First-principles data

1. InGaZnO$_4$ (amorphous), Zn atom (bonded to 4 O at 1.89 to 2.12 Å), defect-free, quenched sample 2: LAK on r2SCAN geometries (remark: such values missed their lab check; a learned potential made the glass) QCC C_Q for Zn-67 40.8 MHz